Simulation summary

Task: estimate the r2SCAN result for the recoil ejection of H from the surface of Si(100)-(2×1), with one OH and one H on each dimer, and every OH on the same side of the row (kick along the outward normal to the H atom, which has 1 H-Si bond to the surface and lies 0.64 Å below the highest atom, 1.18 nm² cell at 0 K).
Answer: interatomic distance in the H–Si bond to the surface before momentum transfer 1.49 Å and initial Bader charge of the H recoil atom -0.61 e